First-principles data

[ωB97M-V//ωB97X-D3(BJ)] the gas-phase silylation VCl4 + SiHCl3 → V(SiCl3)Cl3 + HCl (remark: spin-contaminated): Eckart κ(T) for the highest transition state at T = 100 °C = 1.3, Eckart κ(T) for the highest transition state at T = 200 °C = 1.2, Eckart κ(T) for the highest transition state at T = 300 °C = 1.1, Eckart κ(T) for the highest transition state at T = 400 °C = 1.1
[rev-vdW-DF2 with spin-orbit coupling] parallel bilayer of boron phosphide in Ab Bc stacking, stacking listed bottom to top, anions in uppercase (remark: not checked against measurements): VBM relative to the vacuum level above (at 0.97 of the way from Γ to K) = -5.209 eV, fraction of the VBM state localized on layer 1 from the bottom = 92 %, fraction of the VBM state localized on layer 2 from the bottom = 8 %, K-valley conduction band edge Ec relative to the vacuum level on the upper side = -4.429 eV, fraction of the CBM state localized on layer 1 from the bottom = 1 %, fraction of the CBM state localized on layer 2 from the bottom = 99 %
[HSE06] V_O with 2 added H near the a-HfO2/a-SiO2 interface, 1.5 Å into the a-SiO2 from interface 1 (remark: one site in one model): net spin magnetic moment in charge state 0 = 0.00 Bohr magnetons
[r2SCAN with HSE06 band edges] rhombohedral lanthanum aluminum oxide (R-3c, no. 167), W_Al defect, under the most favourable growth conditions for the dopant, Δμ_W = 0 eV and Δμ_Al = -3.34 eV relative to the elemental phases (remark: not checked against measurements): formation energy at the VBM for charge state +3 = -7.95 eV, formation energy at the VBM for charge state +2 = -4.94 eV, formation energy at the VBM for charge state +1 = -1.46 eV, formation energy at the VBM for charge state 0 = 2.51 eV, formation energy at the VBM for charge state -1 = 7.75 eV, formation energy ΔEf with the Fermi level at the center of the bandgap = 0.03 eV
[HSE06 ΔSCF on r2SCAN geometries] amorphous In-Ga-Zn oxide (In:Ga:Zn = 1:4:1), metal atom (of those within 4 Å) whose 1s level changes most at an O vacancy (charge +2) (remark: not checked against measurements; a learned potential made the glass; without the cell's charged background, about 0.2 eV higher per unit of positive charge; most sites include a lasting rearrangement of the glass): Zn 2p binding energy minus its mean value in the defect-free film (minimum over 8 Zn sites) = -0.21 eV, Zn 2p binding energy minus its mean over Zn atoms in the defect-free film, highest of 8 sites where the atom in question is Zn = 1.12 eV
[PBEsol + Landauer transport] Co substituting for Ni at the Σ3 (111)[1-10] symmetric tilt grain boundary in CsCl-type NiAl, 7.04 solute atoms per nm² (remark: the same calculation in r2SCAN missed its lab check on pure metals' clean boundaries; what a magnetic solute adds depends strongly on the functional; the functionals differ on the solute's moment; may not be converged; its magnetic state is unsure): RA_↑ = 1.84 fΩ m², specific resistance, ↓ spin channel only = 1.84 fΩ m²
[DD-r2SCAN] cubic boron nitride, N_B defect, net magnetization 0 μB (q = +2), 1 μB (q = +1) (remark: the carrier changes its orbital on the way; such barriers missed their lab check, and real ones can be far lower): classical hole capture barrier at charge +1 from the configuration coordinate diagram = 0.02 eV
[r2SCAN] alpha-quartz GeO2 (P3121), vacancy of Ge next to interstitial H, charge -3, C1 symmetry, atom: the defect's H, with 1 O as neighbours: highest local vibrational mode (LVM) frequency with only this atom allowed to move = 2134 1/cm, single-atom vibrational frequency along the axis of intermediate stiffness with all other atoms frozen = 1276 1/cm, lowest principal Einstein frequency of the atom with the rest of the lattice held fixed = 972 1/cm